First-principles data

[optB86b-vdW on r2SCAN geometries] zirconium carbide [Fm-3m], Fe in solid solution, chemical potentials bounded by the elemental phases or spontaneous vacancy formation, competing compounds not considered (remark: the same calculation in r2SCAN missed its lab check; this route is in doubt): equilibrium activation energy for diffusion by the Zr vacancy mechanism, relative to its most stable site (Zr-rich limit) = 10.04 eV, Q (V_Zr mechanism, equilibrium, C-rich, from the most stable site) = 8.80 eV